Computed values

VYO3 in Pm-3m
functional: PET-OMat-S (machine-learned potential)
remark: not the ground state
GH: 58.51 GPa
Hill-averaged Young's modulus: 157.6 GPa
elastic modulus C11: 270.0 GPa
elastic modulus C12: 121.9 GPa
elastic modulus C44: 49.97 GPa
isotropic Poisson ratio (VRH): 0.347

Al2Ga3InN6 in Cm, ε_[010] = +1%, uniaxial
functional: HSE06@PBE
calculated direct gap Eg,dir: 3.065 eV